Simulation summary

Task: estimate the HSE06 result for a Ti(Mg)-Vac(O) pair in magnesium oxide MgO (Fm-3m) (ground-state structure at each charge state q) (remark: the supercell may bias an open shell's anisotropy; not checked against measurements).
Answer: ΔE_form at ε_vol = -1.5% (hydrostatic), q = +1, E_F at VBM 51 meV, ΔE_form at ε_vol = +1.5% (hydrostatic), q = +1, E_F at VBM -52 meV, formation energy relative to the unstrained crystal at -2% biaxial strain in the (001) plane, most stable orientation, defect charge +1, Fermi energy at the valence band edge 111 meV, formation energy relative to the unstrained crystal at +2% biaxial strain in the (001) plane, most stable orientation, defect charge +1, Fermi energy at the valence band edge -123 meV, E_form(ε = -1%) − E_form(ε = 0), uniaxial σ ∥ [110], q = +1, E_F = E_V, lowest-energy orientation 48 meV and E_form(ε = +1%) − E_form(ε = 0), uniaxial σ ∥ [110], q = +1, E_F = E_V, lowest-energy orientation 10 meV

Task: estimate the HISS result for a Vac(Ga)-H(i) pair in monoclinic Ga2O3 (4-coordinate Ga site, mean Ga–O bond length 1.84 Å, spin-only moments 2 μB (charge +2) and 1 μB (charge +1)) (remark: the same atoms are lower as another defect; such values missed their lab check).
Answer: Franck–Condon shift d_FC in charge state +2, from the geometry of charge state +1 1.70 eV and Franck–Condon shift d_FC in charge state +1, from the geometry of charge state +2 2.85 eV

Q: What does HSE06 give for La on Hf's site next to Y on Hf's site in HfZrO4 (Pc) (polar orthorhombic phase, Hf and Zr in alternate (001) planes, charge -1, spin 1/2, about C1 symmetry, nucleus: Y with 8 O at 2.15 to 2.94 Å, part of the defect, 2.22 Å from the atom with the most spin) (remark: this charge is never the stable one; the isotropic part lacks core polarization)?
A: The ⁸⁹Y hyperfine A-tensor eigenvalue of smallest magnitude is 6.96 MHz, the intermediate-magnitude principal component of A(⁸⁹Y) is 8.18 MHz and the largest-magnitude principal value of the ⁸⁹Y hyperfine tensor is 8.61 MHz.

Q: What does r2SCAN+rVV10 on rescaled r2SCAN geometries give for one Br atom captured by the Au monovacancy in AuAl2 intermetallic (Fm-3m) (Br coordinated by 8 Al) (remark: not checked against measurements; the lowest interstitial has a host atom off its site, which may take a high barrier to reach; in the undisturbed crystal it would dissolve less, bind to vacancies much more strongly and perhaps move faster)?
A: The ZPE-uncorrected E_bind(Br_i–vacancy) with attraction taken as positive is 3.24 eV and the trapping energy of interstitial bromine at the vacancy (positive if trapping is favourable, including r2SCAN zero-point energy) is 3.25 eV.